According to HSEsol, AlCr2LuO6 in R3, #146 has an electron effective mass of 1.63 m_0.
According to GLLB-SC, ordered SrSi0.5Ge0.5H6 in R-3m, #166 has a hole conductivity effective mass (directional harmonic mean) of 1.054 m_0.
According to SevenNet-l3i5 (machine-learned potential), GaZnPdIr2FeTi2 in I212121, #24 (+2.4% strain applied along the [100] axis) has an E_strain of 1.016 meV atom⁻¹ and a uniaxial stress (tension positive) of 0.833 GPa.
At the HSE06+D3 level, Kr (krypton) in P63/mmc, #194 shows a mean atomic volume of 55.3 A^3/atom.
According to PBEsol+SOC, SnMo2WSe8 in P3m1, #156 has a near-Fermi-level density of states (DOS, window half-width ≈ 0.4 eV) of 0.250 states/eV per atom.
At the HISS level, Rh2SrSiGe in Cm, #8 shows a mean atomic volume of 18.2 A^3/atom.
According to HSEsol, PdRu in P-3m1 has a computed VBM–CBM gap of 0.00 eV.
At the PBEsol+SOC level, MnRb2H4 in I4/mmm, #139 (remark: not the ground state) shows a near-Fermi-level density of states (DOS, window half-width ≈ 0.2 eV) of 0.482 states/eV per atom, a largest local magnetic moment (spin contribution) of 3.802 Bohr magnetons and a largest single-atom μ_orb (magnitude) of 0.026 Bohr magnetons.
According to r2SCAN+D3(BJ)-ATM, Al2Y2Sc3N7 in R3m, #160 has a computed minimum direct band gap of 1.345 eV.
According to MS2, AlCr8 in I4/mmm, #139 (+0.5% strain applied along the [001] axis) has a near-Fermi-level density of states (DOS, window half-width ≈ 0.2 eV) of 0.682 states/eV per atom.
According to rVV10, C10H6Cl2AuI4N2 in P-1, #2 has a near-Fermi-level density of states (DOS, window half-width ≈ 0.4 eV) of 0.113 states/eV per atom.
At the r2SCAN level, ordered In0.25Ga0.125Al0.625N in Cm, #8 shows a static k value of 9.4.